Calculated properties

## Si2SmTc2 (I4/mmm, no. 139), (1 1 2)-oriented surface
r²SCAN results
vacuum work function: 4.18 eV

## Ag2S (Cmcm, no. 63)
HSE results
calculated minimum vertical gap between the valence and conduction bands: 2.11 eV
measured: Ag2S (P21/c): band gap 1.03 eV

## Al2Fe2N (P-4m2, no. 115)
r²SCAN results
largest atomic magnetic moment: 2.55 μB
saturation magnetisation μ_0M_s: 0.92 T
spin polarization ratio at the Fermi energy (absolute value): 33 %
energy of the lowest non-ferromagnetic order relative to the ferromagnetic state: 9 meV per magnetic atom

## RbScTe2 (I4/mcm, no. 140), (3 0 1)-oriented surface
r2SCAN+rVV10 results
surface energy γ: 0.36 J/m²

## RuSe4W2 (P-1, no. 2)
G0W0@r2SCAN (with r2SCAN's spin-orbit coupling added) results
calculated minimum direct band gap (G0W0+SOC): 1.03 eV
calculated Eg,dir − Eg (G0W0+SOC): 0.09 eV

## AgCuSe3Si (Cc, no. 9)
HSE results
magnetization M: 0.00 Bohr magnetons per atom

## K2OPd2S7V2 (P21, no. 4), (0 0 1)-oriented surface
r2SCAN+U+rVV10 results
surface energy γ: 0.23 J/m²

## Ba4ErO12Ru3 (C2/m, no. 12), neutral missing O atom
r²SCAN results
remark: 4f moments left out
net magnetic moment of the vacancy supercell relative to the pristine supercell: 0.00 μB